DFT results

* amorphous Al53La38Zr9 oxide: r2SCAN+rVV10 (remark: a learned potential made the glass) density 4.787 g/cm³, Young's modulus of elasticity 102 GPa, average coordination number of the cations 5.47, bond length (mean) 2.164 Å, energy of formation from the elements -3.49 eV atom⁻¹
* amorphous La₂₂.₂Al₁₂.₂Hf₉.₁O₃₀N₂₆.₆: r2SCAN+rVV10 (remark: a learned potential made the glass) density 6.337 g/cm³, Young's modulus of elasticity 97.4 GPa, average coordination number of the cations 5.40, bond length (mean) 2.300 Å, energy of formation from the elements -2.56 eV atom⁻¹